Compound  Space group  Case  experiment  Theory  Result
phenacite-type zinc orthogermanate  -  -  band gap 4.68 eV  DFT (r2SCAN)  computed band gap 2.73 eV
scandium rhodium selenide Sc₇Rh₂Se₂  Imm2  (010)-oriented surface, thickness t = 21.0 Å  -  hybrid DFT (HSE06)  near-Fermi-level density of states (DOS, window half-width ≈ 0.2 eV) 0.493 states/eV per atom
magnesium beryllium cadmium selenide MgBe₃Cd₂Se₆  P1  -  -  DFT (PBEsol)  electron band mass 0.18 m_0
Mg2TiIr5B2  P4/mbm  N substituting for B, 1 in 8  -  DFT (PBEsol)  near-Fermi-level density of states (DOS, window half-width ≈ 0.4 eV) 0.221 states/eV per atom